First-principles data

[r2SCAN meta-GGA] monoclinic ZrAs2Te [#6]: r2SCAN gap without the coupling = 0.07 eV
[r2SCAN meta-GGA] La8AuGa2 [C2/m]: elastic constant (C11) = 47.0 GPa, elastic constant (C12) = 29.2 GPa, elastic constant (C13) = 25.6 GPa, elastic constant (C22) = 65.6 GPa, elastic constant (C23) = 38.6 GPa, elastic constant (C33) = 53.0 GPa
[r2SCAN+U] monoclinic Ca2MnO3(PO4) [#8]: elastic constant (C46) = 27.4 GPa
[r2SCAN meta-GGA] tetragonal LaZnSnH [#129]: permittivity at 633 nm (ε1) = 9.2, permittivity at 633 nm (ε2) = 21
[r2SCAN meta-GGA] MnPd12Sb3 [P4/mmm], 121Sb Mössbauer spectrum: mean isomer shift against InSb = 0.51 mm/s
[r2SCAN meta-GGA] hexagonal Nb3Se3S [#176]: resistivity times mean free path along worst axis = 129 ×10⁻¹⁶ Ω m²
[r2SCAN meta-GGA] orthorhombic TaMnNi [#74]: nearest neighbours (Mn–Mn) = 2.40 Å, nearest neighbours (Mn–Ni) = 2.43 Å, nearest neighbours (Ta–Ni) = 2.82 Å
[r2SCAN meta-GGA] orthorhombic RbNH2SO3 [#61]: energy above hull = 64 meV/atom, cohesive energy = 3.95 eV/atom, density = 2.88 g/cm³
[r2SCAN meta-GGA] Y2Pt3Zn [P63/mmc]: colour CIELAB (L*) = 78, colour CIELAB (a*) = -2, colour CIELAB (b*) = -1, colour CIELAB (C*) = 2
[r2SCAN meta-GGA] orthorhombic Pt13Zn3 [#38]: mean Bader basin volume (Pt) = 16.1 Å³, mean Bader basin volume (Zn) = 10.0 Å³
[r2SCAN meta-GGA] orthorhombic Na3MoO4F [#62]: volume = 14.8 Å³/atom
[r2SCAN meta-GGA] monoclinic AlRuO4 [#14]: mean Bader charge (Al) = 2.60 e, mean Bader charge (Ru) = 2.19 e, mean Bader charge (O) = -1.20 e